Simulation summary

wurtzite AlN (P63mc), Hf on Al's site, charge -1, spin 1, about Cs symmetry, nucleus: Al with 4 N at 1.87 to 1.91 Å, 5.35 Å from the atom with the most spin, mean of 2 alike; HSE06 (remark: the ground state is unsure); ²⁷Al C$_{Q}$ 2.68 MHz; EFG asymmetry (V$_{xx}$ − V$_{yy}$)/V$_{zz}$ 0.78; spin density integrated over the atom's Voronoi cell 0.007 electrons; s-projected spin magnetization within the atom's PAW sphere 0.003 electrons; p-orbital spin population in the atom's PAW sphere 0.002 electrons; d-projected spin magnetization within the atom's PAW sphere 0.001 electrons